Calculated properties

Crystal	Space group	System	Method	Calculated smallest direct gap [eV]
1T-PtS2	P-3m1	+0.75% shear strain between [1-100] and [0001]	r²SCAN+D3(BJ)	1.004
MgZn3S2Se2	R3m	under uniaxial strain of +0.5% in the [0001] direction	M06-HF	7.708